Simulation summary

- PbO, sheet: PBE E_vac − E_CBM 2.02 eV
- TiPd2Cd (P4/mmm): MACE-MPA-0 (machine-learned potential) volume 17.0 Å³ per atom